First-principles data

At the MACE-MPA-0 (machine-learned potential) level, Ba1 O6 Ru1 Sr1 Zr1 [F-43m, #216] shows a bulk modulus of 162 GPa.
According to DFT-LDA, InAlO3 [C2/m] has a bulk modulus of 180 GPa.
According to PET-OMat-S (machine-learned potential), Bi3 P1 Pt2 [P21, #4] has a bulk modulus of 89 GPa.
At the MACE-MPA-0 (machine-learned potential) level, Co3 Ni2 Y1 [Cmmm, #65] shows a bulk modulus of 142 GPa.
At the GGA-PBE level, ordered AlP0.5As0.5 [R3m, #160] shows a bulk modulus of 75 GPa.
At the Stillinger-Weber (force field) level, ordered Hg0.125Zn0.875Se [Pm, #6] shows a bulk modulus of 65 GPa.
At the MACE-MPA-0 (machine-learned potential) level, Nb3 O8 W1 [Pmmm, #47] shows a bulk modulus of 201 GPa.
At the SevenNet-l3i5 (machine-learned potential) level, Hf2 Ni1 Pt5 Si8 [Pm, #6] shows a bulk modulus of 159 GPa.